Computed values

* Y6PbGeC2 [Fm-3m, cubic]: mBEEF electronic density of states near the Fermi level (within about 0.4 eV) 0.436 states/eV per atom
* Ba3MgLa3Se8 [R-3m, rhombohedral], neutral Vac(La), 30-atom host supercell: vdW-DF-cx electronic density of states near the Fermi level (within about 0.4 eV) 0.112 states/eV per atom
* Mo4Co3 [Cmmm, orthorhombic], neutral C(i), 28-atom host supercell: OFR2 electronic density of states near the Fermi level (within about 0.4 eV) 0.963 states/eV per atom
* MnFe2Pt2Ni5 [C2/m, monoclinic], neutral Pt(Ni) (next to 4 Fe, 3 Mn, 4 Ni and 1 Pt), 30-atom host supercell: DFT-r2SCAN electronic density of states near the Fermi level (within about 0.4 eV) 0.560 states/eV per atom, spin polarization around the Fermi energy -46.18 %, net spin magnetisation per cell 43.37 Bohr magnetons, largest local spin magnetic moment μ_spin 3.723 Bohr magnetons
* Y6As2PS3 [P-1, triclinic], neutral Vac(Y) (next to 3 As and 3 S), 36-atom host supercell: DFT-PBEsol electronic density of states near the Fermi level (within about 0.4 eV) 0.255 states/eV per atom
* PdNiIn4 [Fmmm, orthorhombic], neutral Ni(i), 24-atom host supercell: DFT-HSE06 electronic density of states near the Fermi level (within about 0.4 eV) 0.332 states/eV per atom
* Sr5InGe2 [Fmmm, orthorhombic], neutral Vac(In), 32-atom host supercell: DFT-PBEsol electronic density of states near the Fermi level (within about 0.4 eV) 0.699 states/eV per atom
* YPdAuAg [I-4m2, tetragonal], neutral Vac(Y), 32-atom host supercell: r2SCAN+SOC electronic density of states near the Fermi level (within about 0.4 eV) 0.408 states/eV per atom
* Ba2TaRuO6 [P4/mmm, tetragonal], neutral H(i), 30-atom host supercell: DFT-HSE06 electronic density of states near the Fermi level (within about 0.4 eV) 0.018 states/eV per atom, net spin magnetisation per cell 2 Bohr magnetons, largest local spin magnetic moment μ_spin 0.776 Bohr magnetons
* B6C [R-3m]: r2SCAN+SOC (remark: doubtful: the average over energy may be far from the value at the Fermi level itself, and can even change the other way) electronic density of states near the Fermi level (within about 0.4 eV) 0.137 states/eV per atom
* RhIn6 [P4/mmm]: HLE17 electronic density of states near the Fermi level (within about 0.4 eV) 0.484 states/eV per atom
* NbNiCuAl [F-43m, cubic], neutral Vac(Nb), 32-atom host supercell: DFT-r2SCAN electronic density of states near the Fermi level (within about 0.4 eV) 0.353 states/eV per atom